GaAl$_{2}$N$_{3}$ (space group Immm, #71), biaxially strained by +1.5% in the (010) plane; r2SCAN; cell length a 2.943 Å; cell length b 4.051 Å; unit-cell edge length c 8.836 Å; volumetric mass density 5.224 g/cm³; mean NN distance 2.026 Å; shortest Ga nearest-neighbour distance 2.025 Å
Ba2ZnAgN (space group P4/mmm); optB88-vdW; volume per atom 26.1 Å³ per atom
Cs$_{2}$ZnF$_{5}$ (space group P4/mmm, #123); r2SCAN; DOS within ~0.4 eV of E$_{F}$ 0.508 states/eV per atom
Rb$_{2}$NaGaI$_{4}$ (space group P2/m, #10); PBEsol; ε$_{s}$ 9.4
Ta$_{2}$Mo$_{3}$Ni (space group R$\bar{3}$m, #166); HSE06; DOS within ~0.2 eV of E$_{F}$ 1.002 states/eV per atom
SiGe$_{2}$S$_{6}$ (space group Fdd2, #43); GW (G0W0@PBEsol); calculated band-gap energy 3.89 eV
V$_{2}$Mn$_{3}$Al (space group P4/mmm, #123); AM05 (remark: doubtful: it includes the strain energy of another functional's geometry); formation energy from the elements -0.10 eV atom⁻¹
ordered In$_{0.25}$Ga$_{0.625}$Al$_{0.125}$As (space group P3m1, #156); HSE06; calculated band-gap energy 0.74 eV